DFT results

We ran HSE on Ba4PdSe5 (space group I4/m) (remark: the magnetic order is undecided) and found that its magnetic moment is 0.00 μB/atom.
We ran RPA, on RPBE's structures on the (001) surface of Zr2Zn3 (space group I4/mmm) (sites: 1) and found that its adsorption energy of H in the RPA is -0.17 eV, its adsorption energy of OH in the RPA is -0.36 eV and its adsorption energy of H less that of OH in the RPA is 0.19 eV.
We ran r²SCAN on Zr6Hg6C5 (0001) (space group P-3m1) (remark: on (0001), next to Hg) and found that its barrier to splitting gaseous H2 in r2SCAN is 1.82 eV, its energy of H2's fragments side by side in r2SCAN is 1.44 eV and its transition-state energy for splitting H2 in r2SCAN is 1.82 eV.
We ran r2SCAN+rVV10 on GaAl2N3 (space group Cmc21) and found that its bulk modulus is 209 GPa.